DFT results

[r2SCAN] orthorhombic ZrSnSe₄ in Imm2: volumetric mass density = 5.24 g cm⁻³, E_compound − E_competing phases = 54 meV atom⁻¹, cohesive energy (E_coh) = 4.12 eV atom⁻¹